At the HSE06+SOC level, valence-band holes in trigonal Ti2SnO6 (space group P-31m) shows a thermopower at 600 K for a doping level of 1e+18 cm⁻³ of 733 μV/K, a thermopower at 600 K for a doping level of 1e+19 cm⁻³ of 535 μV/K, a thermopower at 600 K for a doping level of 1e+20 cm⁻³ of 338 μV/K and a thermopower at 600 K for a doping level of 1e+21 cm⁻³ of 160 μV/K.

At the HSE06 level, electrons in NdBi2O4I (space group P4/mmm) shows a thermopower at 600 K for a doping level of 1e+18 cm⁻³ of -412 μV/K, a thermopower at 600 K for a doping level of 1e+19 cm⁻³ of -221 μV/K and a thermopower at 600 K for a doping level of 1e+20 cm⁻³ of -77 μV/K.